| crystal | method | remark | Ir–C distance in the transition state, breaking bond [Å] | q_Bader(ads) at the TS [e] | zero-point energy correction to the forward activation energy [eV] |
|---|---|---|---|---|---|
| dissociation of adsorbed Ir(EtCp)(cyclo[CCH2CH2CHCHCH2CH2CH]) into adsorbed Ir(EtCp) and adsorbed cyclo[CCH2CH2CHCHCH2CH2CH] on iridium(211) | rev-vdW-DF2 | the saddle has no imaginary mode on a rigid slab | 2.42 | -0.35 | -0.01 |